{"formula": "Zr5WC3", "sg": "P3m1", "xc": "r2SCAN+SOC", "formation energy per atom [eV atom⁻¹]": -0.58}
{"formula": "Zr2Ni2GeSi", "sg": "P4mm", "xc": "WC", "remark": "doubtful: it includes the strain energy of another functional's geometry", "formation energy per atom [eV atom⁻¹]": -0.86}